Simulation summary

Calculations on an O atom (bonded to 4 In; 3.24 Å from the defect) at an O vacancy holding two H (charge 0; as two H on metals; the missing O was bonded to 1 In, 1 Ga and 1 Zn; nearest metals Zn at 2.6 Å, In at 2.6 Å, Ga at 2.7 Å, Zn at 2.9 Å and Zn at 3.2 Å) in amorphous InGaZnO4 of low density (5.53 g/cm³) with r2SCAN meta-GGA (remark: such values missed their lab check; a learned potential made the glass) yield a ¹⁷O quadrupolar coupling constant C_Q of 2.69 MHz and an asymmetry parameter η of the electric field gradient tensor of 0.81.